{"formula": "cubic ZnS", "case": "point defect Mn_i, at the global minimum of its migration energy profile", "xc": "DFT-HSE06", "remark": "not checked against measurements", "elastic dipole P at charge +2, Fermi level at the valence band maximum, with P_ij = P δ_ij (positive for expansion of the host) [eV]": 12.0}